Compound  Space group  Case  Functional  Remark  Mean radial shift ⟨Δr⟩ of the defect's first neighbours (negative if inward) [angstrom]  Maximum host-atom displacement Δr_max [angstrom]
NbWS2Se2  P-6m2  neutral Se vacancy, 24-atom cell  PBE+D3(BJ)  -  0.123  0.172
InGaO3  R-3  neutral In-on-Ga antisite, 40-atom cell  PBE  -  0.118  0.154
wurtzite lithium bromide  -  neutral vacancy on the lithium sublattice (V_Li), 36 atoms per supercell  r2SCAN  -  0.024  0.045
TiVO4  Cmmm  neutral vacancy on the vanadium sublattice (v_V), 24 atoms per supercell  PBEsol  -  0.153  0.225
Sn2Si3C4Ge  Cm  neutral antisite germanium on the carbon sublattice (Ge_C) (site 3 of 4), 30 atoms per supercell  r2SCAN  -  0.267  0.294
Ta5NbN6  Cm  neutral vacancy on the tantalum sublattice (V_Ta) (site 2 of 4), 24 atoms per supercell  PBE  -  0.111  0.166
Hf3Zr  Pmm2  neutral Hf vacancy (site 3 of 3), 32-atom cell  PBEsol  -  -0.024  0.062
LiHFePO5  P-1  neutral vacancy on the oxygen sublattice (V_O) (site 1 of 5), 36 atoms per supercell  PBE  not the ground state  -1.218  1.227
In2Al3SbAs4  P1  neutral antisite antimony on the aluminum sublattice (Sb_Al) (site 1 of 3), 30 atoms per supercell  PBE  -  0.266  0.333
SnSiGe2  P3m1  neutral Sn vacancy (site 3 of 3), 36-atom cell  PBE  -  -0.445  0.555
Ga4AlP5  Imm2  neutral vacancy on the phosphorus sublattice (V_P) (next to 2 Al and 2 Ga), 30 atoms per supercell  PBE  -  -0.201  0.229
YScTa2O8  P2  neutral O vacancy (next to 1 Sc, 1 Ta and 1 Y), 24-atom cell  PBE  -  -0.021  0.110
Y3C2I  P-3m1  neutral vacancy on the iodine sublattice (V_I), 24 atoms per supercell  r2SCAN  -  -0.005  0.016
Ba3TiO5  I4/mcm  neutral vacancy on the titanium sublattice (V_Ti), 36 atoms per supercell  LDA  -  0.160  0.225
LaAsTe  Pnma  neutral As-on-Te antisite, 24-atom cell  PBEsol  -  -0.084  0.130
MoReS3Te  P3m1  neutral vacancy on the tellurium sublattice (V_Te), 24 atoms per supercell  PBE+D3(BJ)  -  -0.078  0.078
SnSc2Te4  R-3m  neutral vacancy on the tin sublattice (V_Sn), 28 atoms per supercell  rev-vdW-DF2  -  0.002  0.106
InAl5N6  Cm  neutral vacancy on the aluminum sublattice (V_Al) (site 5 of 5), 36 atoms per supercell  PBE  -  0.283  0.307
calcite-type indium orthoborate  -  neutral vacancy on the oxygen sublattice (V_O), 40 atoms per supercell  PBE  -  -0.069  0.444
rhombohedral aluminium carbide  R-3m  neutral vacancy on the carbon sublattice (V_C) (6-fold site), biaxial ε_∥ = +1.5% on (0001), 49 atoms/cell  PBEsol  -  0.055  0.098
NiGaS2Br2  Pmm2  neutral vacancy on the nickel sublattice (V_Ni), 24 atoms per supercell  rVV10  -  0.182  0.461
PbZnSeTe  R3m  neutral Te-on-Pb antisite, 28-atom cell  PBE+D3(BJ)  -  -0.084  1.045
AgAl3  C2/m  neutral vacancy on the aluminum sublattice (V_Al) (next to 4 Ag and 8 Al), 36 atoms per supercell  PBE  -  -0.045  0.105
In2AsSb  R-3m  neutral vacancy on the indium sublattice (V_In), 28 atoms per supercell  PBE  -  -0.255  0.746
Si5GeN8  Pm  neutral N vacancy (site 6 of 8), 28-atom cell  PBE  -  -0.103  0.215
W4Se7Te  P3m1  neutral Se vacancy (site 5 of 7), 36-atom cell  PBE+D3(BJ)  -  -0.117  0.134
GeSiN2O  Cm  neutral vacancy on the nitrogen sublattice (V_N) (next to 1 Ge and 2 Si), 30 atoms per supercell  PBEsol  -  -0.065  0.420
lithium gallium ditelluride  R3m  neutral vacancy on the tellurium sublattice (V_Te) (next to 3 Ga and 1 Li), 28 atoms per supercell  PBEsol  -  -0.065  0.158
SnSi11  P-4m2  neutral antisite tin on the silicon sublattice (Sn_Si) (site 1 of 6), 24 atoms per supercell  PBEsol  -  0.166  0.172
τ-Co23B6  -  neutral vacancy on the boron sublattice (V_B), 29 atoms per supercell  PBEsol  -  -0.049  0.060
ScTaS6  Pm  neutral vacancy on the scandium sublattice (V_Sc), 32 atoms per supercell  r2SCAN+D3(BJ)  -  -0.093  0.231
Sn3SiO8  Cmmm  neutral vacancy on the oxygen sublattice (V_O) (next to 3 Sn), 24 atoms per supercell  PBEsol  -  -0.105  0.185